Calculated properties

MoO<sub>2</sub>Cl<sub>2</sub> (molybdenum(VI) dichloride dioxide) in Cc, ultrathin sheet, 1 layer by HSE06 → calculated energy band gap 3.33 eV
Sr<sub>8</sub>SiGe<sub>3</sub>O<sub>16</sub> in P1 by sX-LDA → calculated energy band gap 5.32 eV
orthorhombic TlO<sub>4</sub>Cl (001) in Pnma, 11.2 Å film by HSE06 → calculated energy band gap 6.29 eV
CaAlF<sub>6</sub> (001) in Fm-3m, 4.0 Å film by r2SCAN-L → calculated energy band gap 0.00 eV
Ca<sub>2</sub>RuZn<sub>6</sub> (0001) in P-3m1, 17.4 Å film by HISS → calculated energy band gap 0.00 eV
Ga<sub>4</sub>SiO<sub>8</sub> in C2/m by PBEsol → calculated energy band gap 2.61 eV
Ru<sub>2</sub>CoAl<sub>3</sub> (100) in P4/nmm, 6.2 Å film by HSE06 → calculated energy band gap 0.00 eV
NaCuTiF<sub>6</sub> in P312 by HSE06 → calculated energy band gap 2.46 eV
Y5NiTe4 in I4/m by HSE06 → calculated energy band gap 0.00 eV
(100)-oriented ordered Rb0.5K0.5SbS2 surface in #5, slab thickness = 11.4 Å by HSE06 → calculated energy band gap 2.44 eV
Rh8Cu in I4/mmm by HSE06 → calculated energy band gap 0.00 eV
Ag2In in Cmcm by HSE06 → calculated energy band gap 0.00 eV
SrMoO<sub>4</sub> (strontium molybdate) in Cmcm, (100) face, 3.8 Å film by r2SCAN → calculated energy band gap 4.73 eV
Ag2SnSeTe2 in Cmc21 by HSE06 → calculated energy band gap 0.60 eV
SrCuAs in P63/mmc, (11-20) surface, 4.2 Å film by HSE06 → calculated energy band gap 1.55 eV
AsSeCl in P2<sub>1</sub>/m, ultrathin sheet, 2 layers by r2SCAN+D3(BJ) → calculated energy band gap 1.23 eV
W<sub>7</sub>Ag (010) in Cmmm, 11.1 Å film by r2SCAN+rVV10+SOC → calculated energy band gap 0.00 eV
Fr<sub>2</sub>MgS<sub>2</sub> in Ibam by HSE06 → calculated energy band gap 3.18 eV
In<sub>2</sub>Ga<sub>2</sub>P<sub>3</sub>As in P3m1 by HISS → calculated energy band gap 1.24 eV
Bi<sub>2</sub>Se<sub>3</sub> (bismuth(III) selenide) in P-3m1 by BLYP+D3 → calculated energy band gap 0.71 eV; vs experiment: Bi2Se3 (tetradymite, R-3m): band gap 0.27 eV (298 K)
CaAg<sub>2</sub>S<sub>2</sub> (10-11) in P-3m1, 9.5 Å film by N12-SX → calculated energy band gap 2.10 eV
Co<sub>4</sub>Pt<sub>5</sub>Zn (110) in P4/mmm, 5.7 Å film by r2SCAN → calculated energy band gap 0.00 eV
LiAg<sub>3</sub>Cl<sub>4</sub> (100) in I-42m, 11.6 Å film by HSE06 → calculated energy band gap 3.49 eV
Mg5ZnGe3O12 in P1 by PBEsol → calculated energy band gap 3.09 eV
CaInClBr<sub>2</sub> (100) in Cmcm, 8.5 Å film by SOGGA → calculated energy band gap 2.75 eV
Cd<sub>2</sub>Zn<sub>3</sub>SSe<sub>4</sub> (100) in C2, 4.6 Å film by HSE06 → calculated energy band gap 2.33 eV
AuAg<sub>2</sub>S<sub>2</sub> (101) in I4/mmm, 10.8 Å film by HSE06 → calculated energy band gap 0.00 eV
Mg<sub>6</sub>In<sub>2</sub>N (111) in Fm-3m, 20.4 Å film by HSE06 → calculated energy band gap 0.00 eV
TaMoS<sub>2</sub>Se<sub>2</sub> in P2/m, ultrathin sheet, 2 layers by rVV10 → calculated energy band gap 0.00 eV
Ag5Cu in Amm2, (010) surface, 5.6 Å film by HSE12 → calculated energy band gap 0.00 eV
Ru<sub>2</sub>Ni<sub>3</sub>Cu<sub>2</sub> (11-20) in R3m, 3.9 Å film by PBEsol+DMFT → calculated energy band gap 0.00 eV
NbVCu<sub>4</sub> in C2/m by BEEF-vdW → calculated energy band gap 0.00 eV